Simulation summary

Kwant, on bands from HSE06 with spin-orbit coupling gives corundum-type Ga₂O₃ (remark: or less, for an indirect gap, without phonons) a forward peak current density of the tunnel junction of -6 log₁₀ of A/cm² and a tunnel current density J_tun at a reverse voltage of 0.3 V of -6 log₁₀ of A/cm².
Kwant, on bands from HSE06 with spin-orbit coupling predicts that SrS₃ (Aea2) has a forward peak current density of the tunnel junction of -3.14 log₁₀ of A/cm², a zero-bias specific tunnel resistance of 1.2 log₁₀ of Ω cm² and a tunnel current density J_tun at a reverse voltage of 0.3 V of 0.1 log₁₀ of A/cm².